According to phonons alone in r²SCAN, at 300 K, AgPd2 [Immm] (spin-orbit: if heavy) has a phonon-limited electrical resistivity at 300 K of 5.82 μΩ·cm and a conduction-electron mean free path at 300 K calculated with r2SCAN plus any correction for spin-orbit interaction of 21.4 nm.
According to phonons alone in PBEsol, with the spins held in order, at 300 K, Fe10YSi2 [C2/m] has a phonon-limited electrical resistivity at 300 K of 85.04 μΩ·cm and an electronic mean free path ℓ (300 K, phonon scattering only) of 2.8 nm.